Computed values

| compound | symmetry | system | method | remark | result |
|---|---|---|---|---|---|
| Sm2Hf2O7 | Fd-3m | - | DFT-HSE06 | - | density 8.63 g/cm³; energy above competing phases -33 meV/atom |
| Zn2Rh2B | #63 | (021) face | DFT-r2SCAN | - | surface energy 1.50 J/m² |
| Nb3Bi2S6 | #193 | - | DFT-r2SCAN | with most of the surface rearranged | elongation of the equilibrium shape 1; flatness of the equilibrium shape 2.08; mean surface energy of the equilibrium shape 0.66 J/m²; formation energy of a 5 nm particle -0.923 eV per atom |
| CuZn2GaS4 | I-42m | - | DFT-HSE06 | - | computed least direct gap 2.58 eV; density 4.18 g/cm³; energy above competing phases 2 meV/atom |